Compound  Symmetry  System  Method  Remark  Result
Ag6P2TeS7  Pm  -  r²SCAN  -  volume per atom 22.2 Å^3/atom
TiNi2Si2  I4/mmm  neutral Ni vacancy, 25-atom cell, from the pure elements  r²SCAN  -  E_form 1.23 eV
Zn4As5P3  P1  -  PET-OMat-S+D3(BJ) (machine-learned potential)  -  volume per atom 21.9 Å^3/atom
HfZr3Sn2N2  P3m1  -  HSE06  doubtful  density of states within about 0.4 eV of the Fermi energy 0.408 states/eV per atom
BaCaZnS3  Cmcm  neutral S self-interstitial, 36-atom supercell, referenced to the pure elements  r2SCAN+D3(BJ)-ATM  -  E_form 1.27 eV
aluminium diboride(10-11)  P6/mmm  18.3 Å thin film  HISS  doubtful: it includes the strain energy of another functional's geometry  surface energy γ 1.64 J/m^2
PdAuIn2  P-3m1  (10-10) surface, 3.6 Å film  BLYP  doubtful: it includes the strain energy of another functional's geometry  surface energy γ 0.56 J/m^2
Ru4CoNi3  Imm2  -  PBEsol  -  volume per atom 12.0 Å^3/atom